Simulation summary

DFT (PBEsol) gives ordered In0.75Ga0.25Sb (No. 215) a bulk modulus of 46 GPa. When Y2O3 (cubic, Ia-3) is measured, the mean surface energy is 1.66 J/m² (surface enthalpy). PET-MAD-S 1.6 (machine-learned potential) predicts that Y2O3(0001) surface (No. 167) (slab thickness = 10.1 Å) has a surface energy of 1.6 J/m². PET-OMAD-S (machine-learned potential) predicts that α-Nb2C (No. 62) has a volume of 14 Å³ per atom. PBE+D3(BJ) gives ordered W0.5Mo0.5Se2 (No. 164) a lattice constant a of 3.279 Å and a lattice constant c of 25.52 Å. DFT-LDA predicts that In3Al3SbP5 (No. 8) has a formation energy of -0.3 eV per atom. r²SCAN+D3(BJ) gives a Ta-on-Hf substitution in HfZrS3Te (No. 156) (substitution level 1/4) a substitution energy of 2.6 eV. DFT (PBE) predicts that Ni2GaAs(0 1 0) surface (No. 31) (slab thickness = 10.9 Å) has a mean distance to the nearest neighbour of 2.372 Å, a distance between the film's outermost nuclei of 10.33 Å and a shortest distance between two atoms of 2.314 Å. HSE06@PBE gives ordered Hf0.75Zr0.25O2 (No. 1) a calculated widest gap near the Fermi level of 5.809 eV and a calculated gap between filled and empty levels of 5.809 eV. vdW-DF-C09 predicts that GeBi2Se2Te2 (No. 160) has a formation energy of -0.2 eV per atom. PET-OMat-S (machine-learned potential) gives a neutral missing S atom (next to 3 Hf) in a sheet of Hf2ZrS6 (27-atom supercell, referenced to the pure elements) a formation energy of 3.1 eV. DFT (PBE) gives LaAgAl3(1 0 0) surface (No. 107) (slab thickness = 13.1 Å) (remark: doubtful) a density of states within about 0.2 eV of the Fermi level of 0.451 states/eV per atom. DFT (PBEsol) gives a (111) film of LaAc3 (about 9 Å thick) a work function of 3.1 eV.